Computed values

formula, space group, system, functional, remark, total spin magnetic moment of the cell [μB], largest on-site spin moment [μB]
CaSn2O3, "Pnma, orthorhombic", "nitrogen dopant on an oxygen site (site 2 of 2), N doping level: 4.17%", r²SCAN+D3(BJ), -, 1, 0.470
HMnOCl, "Cmc21, orthorhombic", "aluminum dopant on a manganese site, substitution level 1/8", DFT (r2SCAN), -, 4, 4.378
Na2MnSnSe4, P-4, "neutral Na-on-Mn antisite, 32-atom cell", DFT-PBEsol, -, 4, 4.050
Cd3Zn3S4Se2, "P-4m2, tetragonal", "neutral zinc-site vacancy (next to 2 S and 2 Se), supercell of 24 atoms", DFT-PBEsol, "doubtful: the moment doesn't fit the electron count, so bands are partly filled on this k-mesh", 0.751, 0.164
BaAu2SnS4, "I222, orthorhombic", "chlorine dopant on a sulfur site, substitution level 1/16", TM, -, 1, 0.248
Cs2MnCl6, "Fm-3m, cubic", "neutral cesium-site vacancy, supercell of 36 atoms", vdW-DF-cx, -, 13, 2.769
ordered Cd0.5Zn0.5S0.5Se0.5, "P3m1, trigonal", "chlorine dopant on a sulfur site (next to 4 Cd), Cl doping level: 25%", r²SCAN+rVV10, doubtful, 0.156, 0.042
TaVO5, "Pnma, orthorhombic", "lead dopant on a vanadium site, substitution level 1/4", r²SCAN+rVV10, -, 1, 0.663